Calculated properties

compound, case, theory, remark, isotropic ¹⁷O HFCC [MHz], anisotropic part b of the ¹⁷O hyperfine interaction (A∥ = a_iso + 2b) [MHz]
α-quartz silicon(IV) oxide, "sulfur-for-oxygen substitution, charge +1, spin 1/2, about C1 symmetry, nucleus: O with 2 Si at 1.59 to 1.64 Å, 2.9 Å from the atom with the most spin", r2SCAN on HSE06 geometries, in a test radical the isotropic part was over 25% off the all-electron value, -2.90, -5.72